Simulation summary

[r²SCAN shifted to the HSE06 gap] O6PtRhSb (#163): calculated absorption onset energy minus bandgap = 0.15 eV, energy at which direct absorption first reaches 10 per micrometre = 2.80 eV, linear absorption coefficient (direct transitions, 589 nm) = 0.00 per μm, theoretical maximum power conversion efficiency of a 0.5 μm thick solar cell from direct absorption = 13.6 %
[r²SCAN shifted to the HSE06 gap] Ag7NbS6 (#1): calculated absorption onset energy minus bandgap = 0.13 eV, energy at which direct absorption first reaches 10 per micrometre = 2.31 eV, linear absorption coefficient (direct transitions, 589 nm) = 4.1 per μm, theoretical maximum power conversion efficiency of a 0.5 μm thick solar cell from direct absorption = 26.7 %
[r²SCAN+rVV10 shifted to the HSE06 gap] CsMnSb (#129): calculated absorption onset energy minus bandgap = 0.25 eV, energy at which direct absorption first reaches 10 per micrometre = 2.19 eV, linear absorption coefficient (direct transitions, 589 nm) = 5.2 per μm, theoretical maximum power conversion efficiency of a 0.5 μm thick solar cell from direct absorption = 26.6 %
[r²SCAN+rVV10 shifted to the HSE06 gap] Ag2S3SeSnSr (#1): calculated absorption onset energy minus bandgap = 1.30 eV, energy at which direct absorption first reaches 10 per micrometre = 2.83 eV, linear absorption coefficient (direct transitions, 589 nm) = 0.54 per μm, theoretical maximum power conversion efficiency of a 0.5 μm thick solar cell from direct absorption = 7.2 %
[r²SCAN shifted to the HSE06 gap] CuMnGaS3 (Cm): calculated absorption onset energy minus bandgap = 0.19 eV, energy at which direct absorption first reaches 10 per micrometre = 3.01 eV, linear absorption coefficient (direct transitions, 589 nm) = 0.48 per μm, theoretical maximum power conversion efficiency of a 0.5 μm thick solar cell from direct absorption = 17.3 %
[r²SCAN+rVV10 shifted to the HSE06 gap] CsMnAs (P4/nmm): calculated absorption onset energy minus bandgap = 0.15 eV, energy at which direct absorption first reaches 10 per micrometre = 2.46 eV, linear absorption coefficient (direct transitions, 589 nm) = 3.9 per μm, theoretical maximum power conversion efficiency of a 0.5 μm thick solar cell from direct absorption = 25.2 %
[r²SCAN+rVV10 shifted to the HSE06 gap] Am2AtBr3 (#186): calculated absorption onset energy minus bandgap = 0.09 eV, energy at which direct absorption first reaches 10 per micrometre = 2.19 eV, linear absorption coefficient (direct transitions, 589 nm) = 7.4 per μm, theoretical maximum power conversion efficiency of a 0.5 μm thick solar cell from direct absorption = 22.7 %
[r²SCAN+U+rVV10 shifted to the HSE06 gap] InCrCl4 (C2/c): calculated absorption onset energy minus bandgap = 0.05 eV, energy at which direct absorption first reaches 10 per micrometre = 3.77 eV, linear absorption coefficient (direct transitions, 589 nm) = 0.00 per μm, theoretical maximum power conversion efficiency of a 0.5 μm thick solar cell from direct absorption = 14.8 %
[r²SCAN+rVV10 shifted to the HSE06 gap] Fr4RbP4 (Cm): calculated absorption onset energy minus bandgap = 0.34 eV, energy at which direct absorption first reaches 10 per micrometre = 0.85 eV, linear absorption coefficient (direct transitions, 589 nm) = 8.0 per μm, theoretical maximum power conversion efficiency of a 0.5 μm thick solar cell from direct absorption = 11.1 %
[r²SCAN+rVV10 shifted to the HSE06 gap] BiSiTe3 (#162): calculated absorption onset energy minus bandgap = 0.37 eV, energy at which direct absorption first reaches 10 per micrometre = 1.89 eV, linear absorption coefficient (direct transitions, 589 nm) = 21 per μm, theoretical maximum power conversion efficiency of a 0.5 μm thick solar cell from direct absorption = 23.9 %
[r²SCAN shifted to the HSE06 gap + SOC] YInTe3 (Ama2): calculated absorption onset energy minus bandgap = 0.44 eV, energy at which direct absorption first reaches 10 per micrometre = 2.33 eV, linear absorption coefficient (direct transitions, 589 nm) = 4.8 per μm, theoretical maximum power conversion efficiency of a 0.5 μm thick solar cell from direct absorption = 22.1 %
[r²SCAN shifted to the HSE06 gap] F5NaNb (#15): calculated absorption onset energy minus bandgap = 0.00 eV, energy at which direct absorption first reaches 10 per micrometre = 2.21 eV, linear absorption coefficient (direct transitions, 589 nm) = 0.00 per μm, theoretical maximum power conversion efficiency of a 0.5 μm thick solar cell from direct absorption = 14.9 %